DFT results

[r2SCAN+rVV10] InCl3/α-cristobalite SiO2(101), single-silanol density 4.9 nm⁻², associative (non-dissociative) adsorption at 0.61 nm⁻²: minimum In-O distance between adsorbate In and surface O = 2.21 Å, O-H(surf)···Cl hydrogen bond length (shortest, H···Cl) = 2.25 Å, maximum change in In–Cl bond length upon adsorption = 0.050 Å